Relaxed structures from a DFT study of Ti on Al's site at the perfect basal screw dislocation in AlN (P63mc)

They can include metastable forms and reference structures, such as a clean host or a free molecule. Learned potentials proposed many of the starting structures, and made any amorphous part.

The defect in the dipole's cell (Al287N288Ti, net moment 1 μB), relaxed in r2SCAN:
576
Lattice="16.2484 -14.9327 1.5532 16.1962 14.9327 -1.5536 0 0 12.4276" pbc="T T T"
N 22.726 7.171 -0.649
Al 10.131 7.766 -0.601
Al 20.933 7.767 -0.477
N 20.938 9.665 -0.455
Al 11.94 10.233 -0.451
N 20.928 4.704 -0.374
Al 11.942 5.282 -0.388
N 11.928 7.179 -0.44
N 17.328 7.179 -0.367
Al 15.534 7.766 -0.361
N 15.536 9.66 -0.361
Al 17.33 10.253 -0.356
N 15.538 4.687 -0.282
Al 17.329 5.284 -0.294
N 17.327 12.149 -0.286
Al 15.535 12.737 -0.261
N 11.927 2.19 -0.164
Al 20.9 2.806 -0.232
N 17.316 2.197 -0.124
Al 15.528 2.79 -0.134
N 15.554 -0.297 0.115
Al 17.338 0.299 0.085
N 20.918 -0.307 0.152
Al 11.958 0.288 0.158
Al 22.679 0.313 0.203
N 3.776 2.2 0.185
Al 29.059 2.79 0.197
Al 15.556 -2.195 0.262
N 11.962 -2.8 0.359
Al 20.945 -2.204 0.363
N 10.2 -0.309 0.353
N 25.391 2.163 0.362
Al 10.177 -2.195 0.505
Al 7.442 2.789 0.517
N 10.162 -5.274 0.63
Al 22.752 -4.684 0.606
N 22.733 -2.792 0.561
N 7.44 4.686 0.579
Al 25.446 5.263 0.624
N 26.384 -5.265 0.929
Al 6.536 -4.673 0.935
Al 9.225 5.274 0.95
N 9.214 7.175 0.936
Al 23.643 7.762 0.879
N 6.524 -2.774 0.963
Al 26.406 -2.227 1.024
Al 23.653 2.782 1.033
N 23.656 4.68 0.979
N 26.445 -0.361 1.13
N 20.023 7.185 1.093
Al 12.839 7.761 1.122
N 12.844 9.652 1.11
Al 20.028 10.252 1.116
N 28.193 -2.812 1.2
Al 4.733 -2.2 1.175
N 9.178 2.187 1.234
N 12.847 4.688 1.193
Al 20.021 5.292 1.18
N 14.633 7.174 1.193
Al 18.229 7.77 1.178
N 18.232 9.665 1.189
Al 14.636 10.247 1.193
Al 6.482 0.324 1.306
N 18.23 4.695 1.267
Al 14.639 5.279 1.256
N 14.637 12.143 1.276
Al 18.229 12.738 1.276
N 4.722 -0.302 1.376
N 31.784 -0.298 1.441
Al 28.179 0.286 1.397
N 14.626 2.195 1.437
N 19.998 2.2 1.366
Al 12.838 2.792 1.375
Al 18.215 2.797 1.406
Al 1.123 0.3 1.464
N 14.653 -12.738 1.679
Al 18.243 -12.135 1.702
N 12.873 -0.304 1.728
N 18.24 -0.296 1.665
Al 14.65 0.294 1.651
Al 20.019 0.307 1.664
N 28.149 2.185 1.737
N 18.257 -10.237 1.843
N 14.658 -2.79 1.833
Al 18.249 -2.195 1.826
N 23.622 -0.312 1.849
Al 4.683 2.807 1.78
N 12.872 -10.248 1.928
Al 14.663 -9.654 1.859
Al 20.048 -9.642 1.928
N 14.657 -7.758 1.919
Al 18.253 -7.163 1.93
N 18.255 -5.268 1.917
Al 14.658 -4.685 1.916
N 20.041 -2.786 1.922
Al 12.866 -2.2 1.883
Al 9.223 0.272 1.899
N 6.438 2.177 1.938
Al 26.363 2.763 1.946
N 20.048 -7.749 2.014
Al 12.861 -7.172 1.994
N 12.865 -5.278 2.003
Al 20.05 -4.682 1.985
N 9.238 -2.78 2.104
Al 23.649 -2.194 2.124
N 26.375 4.67 2.127
Al 6.506 5.272 2.121
N 9.239 -7.766 2.18
Al 23.669 -7.166 2.23
N 23.677 -5.26 2.192
Al 9.248 -4.681 2.199
N 7.454 -5.267 2.463
Al 25.468 -4.668 2.465
Al 7.456 -2.19 2.505
Al 22.726 5.273 2.544
N 22.726 7.173 2.456
Al 10.132 7.767 2.504
N 25.454 -2.747 2.557
N 10.156 4.684 2.55
Al 20.933 7.768 2.63
N 3.823 -2.784 2.728
N 7.503 -0.294 2.713
N 22.666 2.187 2.727
N 20.928 4.705 2.733
Al 11.942 5.282 2.719
N 11.928 7.179 2.667
N 17.328 7.179 2.74
Al 15.534 7.766 2.746
N 15.537 9.66 2.746
N 20.938 9.666 2.652
Al 11.94 10.238 2.656
Al 29.094 -2.201 2.781
Ti 25.422 0.225 2.802
Al 10.152 2.797 2.776
N 15.539 4.688 2.825
Al 17.33 5.284 2.813
Al 17.33 10.253 2.751
N 17.328 12.149 2.821
Al 15.536 12.738 2.846
N 29.098 -0.305 2.941
N 11.927 2.19 2.942
Al 20.904 2.81 2.878
N 2.029 -0.296 2.991
Al 3.809 0.309 2.978
Al 30.878 0.295 3.011
N 17.317 2.198 2.984
Al 15.529 2.791 2.973
N 17.344 -12.734 3.232
Al 15.555 -12.141 3.248
N 15.556 -0.297 3.223
Al 17.34 0.3 3.195
N 20.923 -0.301 3.271
Al 11.958 0.288 3.265
Al 22.672 0.335 3.301
N 3.775 2.2 3.291
Al 29.06 2.796 3.302
N 15.564 -10.244 3.396
Al 17.355 -9.648 3.404
N 17.35 -2.783 3.389
Al 15.556 -2.195 3.369
N 20.957 -10.228 3.481
Al 11.962 -9.657 3.507
N 17.353 -7.753 3.475
Al 15.558 -7.166 3.472
N 15.56 -5.271 3.471
Al 17.353 -4.68 3.462
N 11.962 -2.8 3.465
Al 20.946 -2.199 3.475
N 10.2 -0.31 3.459
N 25.398 2.259 3.533
N 11.953 -7.759 3.555
Al 20.958 -7.165 3.583
N 20.962 -5.267 3.557
Al 11.959 -4.693 3.563
Al 10.176 -2.196 3.612
Al 7.442 2.789 3.624
Al 10.156 -7.174 3.717
N 10.162 -5.274 3.736
Al 22.754 -4.671 3.72
N 22.739 -2.77 3.682
N 7.44 4.686 3.685
Al 25.445 5.26 3.728
N 22.753 -7.76 3.757
N 26.385 -5.264 4.031
Al 6.536 -4.675 4.042
N 9.215 7.175 4.041
Al 23.644 7.761 3.986
N 6.524 -2.775 4.07
N 23.65 4.699 4.091
Al 9.225 5.274 4.056
Al 26.415 -2.206 4.175
Al 23.658 2.802 4.167
N 20.024 7.186 4.201
Al 12.838 7.763 4.229
N 12.843 9.654 4.217
Al 20.028 10.253 4.223
N 28.196 -2.804 4.308
Al 4.733 -2.2 4.281
N 9.178 2.187 4.341
N 12.847 4.687 4.299
Al 20.023 5.293 4.288
N 14.633 7.175 4.3
Al 18.229 7.77 4.285
N 18.232 9.665 4.296
Al 14.636 10.248 4.301
N 26.487 -0.323 4.396
Al 6.482 0.324 4.412
N 18.231 4.696 4.374
Al 14.639 5.279 4.363
N 14.639 12.142 4.384
Al 18.229 12.739 4.383
N 4.721 -0.302 4.482
N 31.784 -0.296 4.548
Al 28.223 0.304 4.532
N 14.626 2.195 4.543
N 19.999 2.203 4.475
Al 12.838 2.792 4.481
Al 18.216 2.798 4.514
Al 1.124 0.301 4.571
N 14.652 -12.737 4.786
Al 18.243 -12.135 4.808
N 12.873 -0.304 4.835
N 18.245 -0.295 4.774
Al 14.65 0.294 4.759
Al 20.024 0.313 4.781
N 18.257 -10.236 4.949
N 14.658 -2.789 4.94
Al 18.25 -2.194 4.934
N 28.156 2.2 4.852
Al 4.683 2.806 4.886
N 12.872 -10.243 5.035
Al 14.664 -9.651 4.965
Al 20.048 -9.641 5.034
N 14.658 -7.756 5.025
Al 18.254 -7.163 5.036
N 18.256 -5.267 5.024
Al 14.658 -4.684 5.023
N 20.042 -2.784 5.03
Al 12.866 -2.2 4.99
N 23.754 -0.276 5.004
Al 9.223 0.272 5.005
N 6.437 2.177 5.045
Al 26.378 2.824 5.049
N 20.049 -7.747 5.12
Al 12.862 -7.169 5.099
N 12.866 -5.277 5.109
Al 20.051 -4.68 5.093
N 9.238 -2.78 5.211
Al 23.685 -2.182 5.238
N 26.381 4.704 5.249
Al 6.505 5.271 5.228
N 9.241 -7.766 5.286
Al 23.668 -7.168 5.335
N 23.676 -5.265 5.297
Al 9.248 -4.681 5.305
N 7.454 -5.267 5.571
Al 25.469 -4.681 5.573
Al 7.456 -2.19 5.612
N 22.726 7.178 5.568
Al 10.133 7.762 5.612
N 25.459 -2.781 5.667
N 10.156 4.683 5.657
Al 22.726 5.28 5.654
Al 20.933 7.77 5.738
N 3.823 -2.784 5.835
N 7.503 -0.294 5.819
N 22.664 2.184 5.835
N 20.93 4.706 5.843
Al 11.943 5.281 5.826
N 11.929 7.177 5.774
N 17.328 7.18 5.847
N 20.938 9.667 5.759
Al 11.936 10.241 5.762
Al 29.098 -2.197 5.893
Al 25.465 0.292 5.913
Al 10.152 2.797 5.882
N 15.538 4.688 5.932
Al 17.33 5.285 5.92
Al 15.534 7.766 5.853
N 15.537 9.66 5.853
Al 17.33 10.253 5.859
N 17.329 12.149 5.929
N 11.927 2.19 6.049
Al 20.906 2.809 5.988
Al 15.537 12.738 5.955
N 2.028 -0.295 6.098
N 29.119 -0.302 6.064
Al 3.81 0.309 6.085
Al 30.89 0.297 6.127
N 17.317 2.198 6.09
Al 15.528 2.791 6.08
N 17.345 -12.734 6.338
N 15.556 -0.297 6.33
Al 17.34 0.301 6.302
Al 15.557 -12.14 6.355
N 20.951 -0.3 6.373
Al 11.957 0.288 6.372
Al 22.713 0.33 6.423
N 3.776 2.2 6.398
Al 29.069 2.797 6.414
N 15.565 -10.243 6.503
Al 17.356 -9.647 6.51
N 17.35 -2.784 6.496
Al 15.557 -2.195 6.476
N 20.957 -10.228 6.587
Al 11.971 -9.645 6.618
N 17.353 -7.752 6.582
Al 15.558 -7.165 6.578
N 15.56 -5.271 6.577
Al 17.353 -4.68 6.568
N 11.962 -2.8 6.572
Al 20.956 -2.198 6.58
N 10.199 -0.31 6.566
N 25.407 2.189 6.585
N 11.957 -7.751 6.662
Al 20.959 -7.165 6.69
N 20.965 -5.266 6.663
Al 11.959 -4.693 6.67
Al 10.176 -2.196 6.719
Al 7.442 2.788 6.73
Al 10.157 -7.173 6.823
N 10.163 -5.273 6.843
Al 22.757 -4.67 6.824
N 22.748 -2.767 6.782
N 7.439 4.684 6.792
Al 25.446 5.281 6.84
N 22.753 -7.762 6.863
N 26.387 -5.273 7.139
Al 6.536 -4.674 7.148
N 9.214 7.171 7.149
Al 23.642 7.768 7.095
N 6.524 -2.774 7.177
N 23.66 4.689 7.196
Al 9.225 5.271 7.163
Al 26.405 -2.193 7.267
Al 23.664 2.792 7.263
N 20.023 7.186 7.308
Al 12.838 7.763 7.335
N 12.842 9.655 7.322
Al 20.028 10.253 7.33
N 28.189 -2.8 7.413
Al 4.733 -2.2 7.388
N 26.436 -0.311 7.44
N 9.178 2.186 7.448
N 12.847 4.686 7.406
Al 20.022 5.293 7.395
N 14.633 7.175 7.407
Al 18.229 7.77 7.393
N 18.232 9.665 7.403
Al 14.635 10.248 7.407
Al 6.482 0.323 7.519
N 18.231 4.696 7.481
Al 14.639 5.279 7.47
N 14.636 12.143 7.49
Al 18.23 12.738 7.491
N 4.722 -0.302 7.589
Al 28.192 0.291 7.628
N 14.625 2.194 7.65
N 19.997 2.2 7.579
Al 12.838 2.791 7.588
Al 18.216 2.797 7.62
N 31.789 -0.297 7.661
Al 1.127 0.301 7.68
N 14.66 -12.735 7.895
Al 18.243 -12.135 7.915
N 12.872 -0.304 7.941
N 18.25 -0.295 7.878
Al 14.65 0.294 7.865
Al 20.033 0.309 7.882
N 14.658 -2.789 8.046
Al 18.253 -2.195 8.039
N 28.154 2.193 7.952
Al 4.683 2.806 7.993
N 12.877 -10.242 8.144
N 18.257 -10.237 8.056
Al 14.667 -9.651 8.073
Al 20.048 -9.641 8.14
N 14.659 -7.755 8.133
Al 18.254 -7.163 8.143
N 18.257 -5.268 8.13
Al 14.658 -4.684 8.13
N 20.045 -2.785 8.133
Al 12.866 -2.2 8.097
N 23.73 -0.291 8.13
Al 9.223 0.272 8.112
Al 26.377 2.8 8.138
N 20.049 -7.748 8.226
Al 12.864 -7.167 8.208
N 12.866 -5.275 8.217
Al 20.052 -4.681 8.199
N 6.438 2.177 8.152
N 9.238 -2.779 8.318
N 26.377 4.686 8.346
Al 6.505 5.269 8.334
N 9.239 -7.755 8.397
Al 23.668 -7.17 8.441
N 23.676 -5.267 8.402
Al 9.249 -4.68 8.412
Al 23.679 -2.189 8.351
N 7.454 -5.263 8.679
Al 25.47 -4.682 8.675
Al 7.456 -2.19 8.719
N 22.726 7.173 8.673
Al 10.133 7.76 8.717
N 25.458 -2.782 8.767
N 10.156 4.683 8.764
Al 22.727 5.274 8.758
Al 20.933 7.769 8.845
N 3.824 -2.784 8.942
N 7.503 -0.294 8.927
N 22.66 2.178 8.934
N 20.93 4.704 8.948
Al 11.943 5.28 8.932
N 11.929 7.176 8.88
N 20.938 9.666 8.866
Al 11.935 10.239 8.869
Al 29.093 -2.2 8.998
Al 25.446 0.273 8.985
Al 10.152 2.796 8.989
N 15.538 4.688 9.039
Al 17.329 5.284 9.027
N 17.328 7.179 8.954
Al 15.533 7.766 8.96
N 15.536 9.66 8.959
Al 17.33 10.253 8.965
N 17.328 12.149 9.035
Al 20.904 2.807 9.092
Al 15.536 12.737 9.06
N 2.031 -0.296 9.207
N 29.103 -0.305 9.162
Al 3.811 0.309 9.192
Al 30.88 0.295 9.231
N 11.927 2.19 9.156
N 17.315 2.197 9.196
Al 15.527 2.79 9.186
N 17.347 -12.734 9.446
N 15.556 -0.297 9.435
Al 17.34 0.299 9.405
Al 15.559 -12.14 9.465
N 20.941 -0.303 9.482
Al 11.958 0.288 9.479
Al 22.703 0.322 9.54
N 3.776 2.2 9.506
Al 29.063 2.791 9.52
N 15.566 -10.243 9.611
Al 17.357 -9.648 9.618
N 17.35 -2.785 9.601
Al 15.557 -2.195 9.582
N 20.956 -10.229 9.694
Al 11.969 -9.65 9.724
N 17.354 -7.753 9.689
Al 15.559 -7.166 9.686
N 15.56 -5.272 9.685
Al 17.353 -4.68 9.675
N 11.962 -2.799 9.68
Al 20.952 -2.201 9.687
N 10.2 -0.309 9.673
N 25.398 2.183 9.675
N 11.954 -7.755 9.769
Al 20.958 -7.168 9.796
N 20.962 -5.271 9.77
Al 11.96 -4.691 9.778
Al 10.176 -2.195 9.826
Al 7.442 2.789 9.838
Al 10.157 -7.169 9.933
Al 22.755 -4.677 9.93
N 22.741 -2.778 9.889
N 7.44 4.686 9.9
Al 25.445 5.27 9.943
N 22.752 -7.764 9.969
N 10.163 -5.271 9.952
N 26.387 -5.276 10.244
Al 23.643 7.764 10.201
Al 6.536 -4.672 10.257
N 6.524 -2.773 10.285
N 23.658 4.684 10.3
Al 9.226 5.272 10.271
N 9.215 7.173 10.257
Al 26.399 -2.201 10.365
Al 23.658 2.788 10.361
N 20.023 7.185 10.415
Al 12.838 7.761 10.441
N 12.842 9.652 10.428
Al 20.028 10.252 10.437
N 28.186 -2.803 10.521
Al 4.733 -2.2 10.496
N 26.424 -0.318 10.515
N 12.847 4.687 10.514
Al 20.021 5.292 10.501
N 14.633 7.174 10.514
Al 18.228 7.77 10.499
N 18.232 9.665 10.51
Al 14.635 10.246 10.514
Al 6.483 0.324 10.627
N 9.178 2.187 10.555
N 18.23 4.695 10.587
Al 14.639 5.279 10.577
N 14.637 12.141 10.596
Al 18.229 12.738 10.597
N 4.722 -0.302 10.697
Al 28.18 0.283 10.729
N 19.993 2.199 10.684
Al 12.838 2.792 10.696
Al 18.213 2.797 10.726
N 31.786 -0.298 10.764
Al 1.124 0.3 10.786
N 14.626 2.194 10.757
N 14.655 -12.738 11.001
Al 18.244 -12.135 11.023
N 12.872 -0.303 11.048
N 18.24 -0.297 10.982
Al 14.65 0.294 10.971
Al 20.02 0.308 10.985
Al 18.249 -2.196 11.145
N 28.146 2.186 11.058
Al 4.684 2.807 11.101
N 12.874 -10.247 11.25
N 18.257 -10.237 11.164
Al 14.665 -9.653 11.18
Al 20.048 -9.642 11.248
N 14.658 -7.757 11.239
N 18.255 -5.27 11.237
Al 14.658 -4.685 11.237
N 14.658 -2.79 11.153
N 20.039 -2.79 11.238
Al 12.866 -2.2 11.204
N 23.717 -0.301 11.231
Al 9.223 0.273 11.219
Al 26.369 2.789 11.244
N 20.048 -7.749 11.333
Al 12.862 -7.17 11.315
Al 18.253 -7.164 11.25
N 12.866 -5.277 11.324
Al 20.05 -4.685 11.305
N 6.438 2.177 11.259
N 9.238 -2.779 11.425
Al 6.506 5.271 11.443
N 9.24 -7.762 11.502
Al 23.668 -7.175 11.548
N 23.674 -5.275 11.508
Al 9.248 -4.68 11.52
Al 23.671 -2.198 11.455
N 26.374 4.676 11.45
N 7.454 -5.266 11.785
Al 25.466 -4.689 11.778
Al 7.456 -2.189 11.826
N 25.45 -2.793 11.865
N 10.156 4.684 11.872
Al 22.727 5.271 11.864
N 3.823 -2.784 12.049
N 7.503 -0.294 12.034
N 22.653 2.174 12.034
Al 29.094 -2.202 12.103
Al 25.437 0.256 12.066
Al 10.152 2.797 12.097
N 2.029 -0.296 12.313
N 29.106 -0.307 12.261
Al 3.81 0.309 12.299
Al 30.879 0.294 12.334
N 17.345 -12.734 12.553
Al 15.556 -12.141 12.57
N 15.565 -10.244 12.718
Al 17.355 -9.648 12.725
N 17.349 -2.785 12.709
N 20.957 -10.228 12.802
Al 11.965 -9.655 12.83
N 17.353 -7.753 12.796
Al 15.558 -7.167 12.793
N 15.56 -5.272 12.792
Al 17.353 -4.681 12.782
N 11.953 -7.759 12.876
Al 20.957 -7.169 12.904
N 20.959 -5.273 12.877
Al 11.959 -4.692 12.884
Al 10.156 -7.173 13.039
N 22.753 -7.761 13.079
